DFT results

1. rhombohedral bismuth(III) telluride, point defect Zr$_{\mathrm{Bi}}$: HSE06 distance from the Zr atom to its nearest neighbour, Te (charge +1) 2.90 Å, displacement of the Zr atom from the lattice site (charge +1) 0.23 Å